Simulation summary

1. monoclinic HfO2 (space group P21/c), Lu on Hf's site, charge 0, spin 1/2, about C1 symmetry, nucleus: O with 3 Hf at 2.04 to 2.20 Å, 2.69 Å from the atom with the most spin: DD-PBE0 on HSE06 geometries (remark: a lower, rearranged state exists) isotropic ¹⁷O hyperfine coupling a -11.2 MHz, axial ¹⁷O hyperfine coupling b (A∥ = a + 2b) -11.5 MHz, quadrupole coupling eQVzz/h of ¹⁷O -1.75 MHz, net spin on the atom (in its Voronoi cell) 0.066 electrons
2. amorphous indium gallium zinc oxide with an atomic ratio of In:Ga:Zn = 1:3:6, O atom (bonded to 1 In and 3 Zn; 2.93 Å from the defect) at interstitial H (charge +1; as a hydroxyl; nearest metals Ga at 2.4 Å, Ga at 2.5 Å, Zn at 2.8 Å, In at 3.4 Å and Zn at 3.5 Å): DFT (r2SCAN) (remark: such values missed their lab check; a learned potential made the glass) quadrupole coupling C_Q of ¹⁷O -1.83 MHz, field-gradient asymmetry η 0.81